Compound & Space group & System & Method & ΔH_f [eV per atom] & experiment \\
\hline
YZrO₂N & Ibca, No. 73 & - & DFT-r2SCAN & -3.08 & - \\
TiO2 & I-42d & - & r2SCANh & -3.21 & TiO2 (rutile, P42/mnm): formation enthalpy -945 kJ/mol (298 K) \\
defect chalcopyrite HgAl₂Se₄ & I4̄, No. 82 & - & DFT-r2SCAN & -0.83 & - \\
MnTi₂GeO₆ & P1̄, No. 2 & - & r2SCAN+U & -2.66 & - \\
SnSi₅ & P3m1, No. 156 & - & DFT-r2SCAN & 0.05 & - \\
MnSnS₂ & Pnma, No. 62 & - & r2SCAN+rVV10 & -0.78 & - \\
Fe₂MoO₆ & Cmc2₁, No. 36 & - & r2SCAN+U & -1.69 & - \\
SrAcFe₃O₇ & P2₁, No. 4 & - & DFT-r2SCAN & -2.40 & - \\
ZnPdGa₂Te₅ & P3m1, No. 156 & - & r2SCAN+rVV10 & -0.40 & - \\
CaCu₄O₃ & Ima2, No. 46 & - & DFT-r2SCAN & -1.16 & - \\
Ti2Ni3Bi3 & P4/m & - & r2SCAN+rVV10 & -0.19 & - \\
TiNb₄Te₂S₆ & P1̄, No. 2 & - & DFT-r2SCAN & -1.11 & - \\
NiIr₂O₅ & Cm, No. 8 & - & r2SCAN+U & -0.98 & - \\
VMn & Pm3̄m, No. 221 & spin-restricted & DFT-r2SCAN & -0.14 & - \\
Ca3ScAlSb4 & C2/m & - & DFT-r2SCAN & -0.97 & - \\
zirconium monogermanide & Cmcm, No. 63 & - & DFT-r2SCAN & -0.86 & - \\